First-principles data

Compound, System, Method, Remark, Result
amorphous ternary oxide containing gallium and zinc in a mole ratio of 1 to 5, "Zn atom (bonded to 4 O; 3.51 Å from the defect) at interstitial H (charge -1; as H on metal; nearest metals Zn at 1.7 Å, Zn at 1.8 Å, Zn at 2.6 Å, Zn at 3.3 Å and Zn at 3.3 Å)", r2SCAN meta-GGA, such values missed their lab check; a learned potential made the glass; usually not the lowest form at this charge, quadrupole coupling C_Q of ⁶⁷Zn 7.6 MHz; field-gradient asymmetry η 0.28
low-density non-crystalline InGaZnO4 (mass density 4.75 g/cm³), "Zn atom (bonded to 4 O; 2.97 Å from the defect) at an O vacancy (charge 0; the missing O was bonded to 2 In and 1 Ga; nearest metals In at 1.5 Å, Ga at 1.9 Å, Zn at 3.0 Å, In at 3.1 Å and Ga at 3.4 Å)", r2SCAN meta-GGA, such values missed their lab check; a learned potential made the glass; includes a lasting rearrangement of the glass, quadrupole coupling C_Q of ⁶⁷Zn 21.1 MHz; field-gradient asymmetry η 0.80
a-In–Ga–Zn–O with cation ratio In:Ga:Zn = 1:2:1, "Zn atom (bonded to 5 O; 3.44 Å from the defect) at an O vacancy (charge 0; the missing O was bonded to 2 Ga and 1 Zn; nearest metals Ga at 1.5 Å, Ga at 1.6 Å, Zn at 2.1 Å, Zn at 3.4 Å and Ga at 3.5 Å)", LAK on r2SCAN geometries, such values missed their lab check; a learned potential made the glass, quadrupole coupling C_Q of ⁶⁷Zn 20.4 MHz
a-In–Ga–Zn–O with cation ratio In:Ga:Zn = 1:1:2, "Zn atom (bonded to 4 O at 1.91 to 2.09 Å), pristine, quenched model 5", LAK on r2SCAN geometries, such values missed their lab check; a learned potential made the glass, quadrupole coupling C_Q of ⁶⁷Zn -22.1 MHz
amorphous ternary oxide containing gallium and zinc in a mole ratio of 2 to 1, "Zn atom (bonded to 4 O; 2.83 Å from the defect) at interstitial H (charge +1; as a hydroxyl; nearest metals Zn at 2.3 Å, Ga at 2.4 Å, Zn at 2.6 Å, Zn at 2.8 Å and Ga at 3.1 Å)", LAK on r2SCAN geometries, such values missed their lab check; a learned potential made the glass, quadrupole coupling C_Q of ⁶⁷Zn -15.3 MHz
a-In–Ga–Zn–O with cation ratio In:Ga:Zn = 1:1:4, "Zn atom (bonded to 4 O; 3.84 Å from the defect) at an O vacancy holding one H (charge +1; as H on metal; the missing O was bonded to 1 In, 1 Ga and 1 Zn; nearest metals In at 1.8 Å, Zn at 2.5 Å, Ga at 2.6 Å, In at 3.2 Å and Zn at 3.4 Å)", LAK on r2SCAN geometries, such values missed their lab check; a learned potential made the glass, quadrupole coupling C_Q of ⁶⁷Zn 12.2 MHz
amorphous ternary oxide containing indium and zinc in a mole ratio of 1 to 3, "Zn atom (bonded to 4 O; 3.54 Å from the defect) at interstitial H (charge +1; as a hydroxyl; nearest metals Zn at 2.3 Å, Zn at 2.4 Å, Zn at 2.5 Å, Zn at 2.6 Å and Zn at 2.7 Å)", HSE06 on r2SCAN geometries, "such values missed their lab check; a learned potential made the glass; the sign means little, as η is near 1", quadrupole coupling C_Q of ⁶⁷Zn 19.0 MHz
a-In–Ga–Zn–O with cation ratio In:Ga:Zn = 5:1:6, "Zn atom (bonded to 4 O; 3.64 Å from the defect) at an O vacancy holding one H (charge +1; as H on metal; the missing O was bonded to 1 In, 1 Ga and 1 Zn; nearest metals Ga at 1.8 Å, Zn at 2.0 Å, In at 2.5 Å, Zn at 3.3 Å and In at 3.8 Å)", HSE06 on r2SCAN geometries, "such values missed their lab check; a learned potential made the glass; the sign means little, as η is near 1", quadrupole coupling C_Q of ⁶⁷Zn 21.7 MHz
a-In–Ga–Zn–O with cation ratio In:Ga:Zn = 4:1:1, "Zn atom (bonded to 3 O; to 4 O without the defect; 1.71 Å from the defect) at an O vacancy holding one H (charge -1; as H on metal; the missing O was bonded to 1 In and 2 Ga; nearest metals Zn at 1.7 Å, In at 1.8 Å, In at 2.3 Å, In at 2.4 Å and Ga at 3.5 Å)", HSE06 on r2SCAN geometries, "such values missed their lab check; a learned potential made the glass; metals trap two of the electrons, and in HSE06 such forms are almost never as stable as charge +1", quadrupole coupling C_Q of ⁶⁷Zn -15.0 MHz
a-In–Ga–Zn–O with cation ratio In:Ga:Zn = 5:1:3, "Zn atom (bonded to 4 O at 1.93 to 2.00 Å), pristine, quenched model 1", HSE06 on r2SCAN geometries, such values missed their lab check; a learned potential made the glass, quadrupole coupling C_Q of ⁶⁷Zn -17.2 MHz
a-In–Ga–Zn–O with cation ratio In:Ga:Zn = 2:2:1, "Zn atom (bonded to 5 O; 3.73 Å from the defect) at interstitial H (charge -1; as H on metal; nearest metals Ga at 1.7 Å, Zn at 1.7 Å, In at 3.0 Å, Ga at 3.0 Å and In at 3.2 Å)", HSE06 on r2SCAN geometries, such values missed their lab check; a learned potential made the glass; usually not the lowest form at this charge; includes a lasting rearrangement of the glass, quadrupole coupling C_Q of ⁶⁷Zn 30.5 MHz